First-principles data

Compound & System & Functional & Remark & E_B(Hf 4f7/2) − E_B(substrate Hf 4f7/2) [eV] & Initial-state term of ΔE_B(Hf 4f7/2) relative to the substrate line [eV] & Final-state component of the Hf 4f7/2 CLS (referenced to the substrate line) [eV] \\
\hline
HfO2(-111) (monoclinic, hydroxylated, 2.3 terminal OH nm⁻² + 2.3 bridging OH nm⁻²) & surface Hf atom (bonded to 7 O; 1.8 Å below the adsorbate-free surface's top heavy atom) beside intact adsorbed HfCl4, coverage = 0.76/nm2 & r2SCAN ΔSCF on r2SCAN+rVV10 geometries & its lab check passed, but had no case like this; partly dissociated, with a bond stretched by over 18%; at best metastable, as a reacted form is lower; a bond of the surface opens; less sure for a transition metal in a compound & -0.01 & -0.08 & 0.07 \\